According to DFT (PBEsol), Ta6W5Al in Immm has a frequency of the lowest Γ-point optical mode (negative values denote imaginary frequencies) of 104.3 cm^-1.

At the DFT (PBEsol) level, Au2Cu3 in R-3m shows a frequency of the lowest Γ-point optical mode (negative values denote imaginary frequencies) of 66.00 cm^-1.

According to SevenNet-0+D3(BJ) (machine-learned potential), monoclinic Pt2Sn3S10 in C2/m, #12 has a frequency of the lowest Γ-point optical mode (negative values denote imaginary frequencies) of 27.44 cm^-1.

At the DFT (PBEsol) level, orthorhombic SnRu5Sc6 in Immm, #71 shows a frequency of the lowest Γ-point optical mode (negative values denote imaginary frequencies) of 92.76 cm^-1.

According to DFT (PBEsol), rhombohedral CoRu4 in R-3m, #166 has a frequency of the lowest Γ-point optical mode (negative values denote imaginary frequencies) of 96.13 cm^-1.

At the PET-MAD-S 1.6+D3(BJ) (machine-learned potential) level, monoclinic Cs2NH5 in Cm, #8 shows a frequency of the lowest Γ-point optical mode (negative values denote imaginary frequencies) of 41.41 cm^-1.

According to DFT (PBEsol), monoclinic VCsSe2 in C2/c, #15 has a frequency of the lowest Γ-point optical mode (negative values denote imaginary frequencies) of 38.26 cm^-1.

According to SevenNet-0 (machine-learned potential), tetragonal AgPd2Zr in P4/mmm, #123 has a frequency of the lowest Γ-point optical mode (negative values denote imaginary frequencies) of 67.25 cm^-1.

According to MACE-MPA-0 (machine-learned potential), monoclinic Ni6PdCo3 in P21/m, #11 has a frequency of the lowest Γ-point optical mode (negative values denote imaginary frequencies) of 107.3 cm^-1.

According to DFT (PBEsol), tetragonal Al3CuRu2 in P4/mmm, #123 has a frequency of the lowest Γ-point optical mode (negative values denote imaginary frequencies) of 118.1 cm^-1.

At the PET-OMat-S (machine-learned potential) level, Hg2Zn3S5 in Imm2 shows a frequency of the lowest Γ-point optical mode (negative values denote imaginary frequencies) of 24.50 cm^-1.

At the PET-OMat-S (machine-learned potential) level, hexagonal Al3IrHf3Si2 in P-62m, #189 shows a frequency of the lowest Γ-point optical mode (negative values denote imaginary frequencies) of 93.40 cm^-1.